Simulation summary

PBEsol + Boltzmann transport with a constant mean free path gives Ti2CdC (P63/mmc) (r2SCAN structure) (remark: the same calculation in r2SCAN missed its lab check; so anisotropic that a polycrystal's value can lie far from the mean) an apparent carrier density from the size of the mean Hall coefficient at 295 K of 1.86 ×10²² cm⁻³ and a Hall mobility at 295 K per nm of mean free path of 2.41 cm²/(V s). r²SCAN predicts that migration of the Mn interstitial in zinc-blende Si₀.₅Ge₀.₅ (F4̄3m) (an ordered alloy, path: the lowest for long-range travel, charge +1) (remark: not checked against measurements) has a migration barrier at a hydrostatic volume change of -1.5% of 0.550 eV, a migration barrier at a hydrostatic volume change of +1.5% of 0.458 eV, a migration barrier at -2% biaxial strain in the (001) plane in the most favourable orientation of 0.580 eV, a migration barrier at +2% biaxial strain in the (001) plane in the most favourable orientation of 0.456 eV, a migration barrier at -1% strain under uniaxial stress along [110] in the most favourable orientation of 0.509 eV and a migration barrier at +1% strain under uniaxial stress along [110] in the most favourable orientation of 0.469 eV. r2SCAN+rVV10//rev-vdW-DF2 gives CH3CH2CH2CH3 adsorbed on N/Ti-terminated TiN(100) (remark: the same calculation in rev-vdW-DF2 missed its lab check) an adsorption energy (negative if bound) of -0.53 eV and a formation energy (against CH4(g) and H2(g)) of 1.68 eV. HSE06 gives a B interstitial defect in α-Ga₂O₃ (R3̄c) (remark: a lower state may be missing; the host's gap may be too narrow; this method missed its lab check) a transition level above valence band (+3/+1) of 4.38 eV and a transition level below conduction band (+3/+1) of 0.26 eV. r²SCAN gives S at the Σ13 (320)[001] symmetric tilt grain boundary in fcc Cu (substituting on the most open Cu site, one solute atom per 0.69 nm²) (remark: this method missed its lab check) a segregation energy from a substitutional site in bulk Cu (negative if bound) of -0.37 eV. optB88-vdW//rev-vdW-DF2 predicts that an adsorbed NH layer on Si-terminated h-MoSi₂(101̄1) (1.07 nm² cell) (remark: not checked against measurements; the surface itself rearranges; lies above a mixture of thinner and denser layers in rev-vdW-DF2; may be far too high, as forms that rebuild the surface were set aside) has a mean formation energy per adsorbate (16.9 per nm², against NH3(g) and H2(g)) of -0.33 eV. r2SCAN+rVV10 gives layered hexagonal (held flat) ZnO with Mg on 33.3% of the cation sites (clamped to the wurtzite phase's (0001) plane at +2% biaxial strain, one quasi-random Zn32Mg16O48 cell) a volume per cation site of 21.49 Å³, a c/a ratio of 1.377 and a mean in-plane stress (positive if tensile) of -13.2 GPa. G0W0 from r2SCAN + r2SCAN relaxation energies predicts that a Ru interstitial defect in wurtzite BeO (P6₃mc) (remark: a lower state may be missing; less sure for a partly filled d or f shell; an unsure finite-size correction; the host's gap may be too narrow; not converged with the cell's size; not checked against measurements) has a transition level above valence band (+3/+2) of 2.52 eV, a transition level above valence band (+2/+1) of 5.94 eV and a transition level above valence band (-2/-4) of 9.63 eV.